Si-CH3-terminated amorphous SiO2 (4.1 groups per nm²), reaction Mo(CO)6 → Mo(CO)5* + CO, 1.45 nm² of surface per supercell by HSE06-D3(BJ)//r²SCAN+rVV10 (remark: r2SCAN+rVV10 missed its lab check on barriers; may include the release of crowding strain; one patch of a glass that a learned potential made; the slab may have a lower form) -> barrier height measured from the adsorbed state 1.34 eV, ΔE‡ relative to the separated reactants 0.68 eV
clean Si(001)-2×1, calculated in a cell of four dimers, reaction GeH4(g) → GeH3* + H* (dissociative adsorption) at the two atoms of one dimer (bare Si and bare Si), 1.18 nm² cell by rev-vdW-DF2//r²SCAN+rVV10 (remark: r2SCAN+rVV10 missed its lab check on barriers) -> ΔE‡ (from the adsorbed state) 0.37 eV, ΔETS with reactants at infinite separation as reference -0.06 eV, reverse barrier 2.08 eV, overall energy barrier (largest rise from any state to a later one) 0.37 eV